{"formula": "LaSnSbP", "sg": "#129", "xc": "r²SCAN", "net magnetization [μB/atom]": 0.00}
{"formula": "Ti6BiSb", "sg": "#200", "xc": "GGA-PBE", "net magnetization [μB/atom]": 0.00}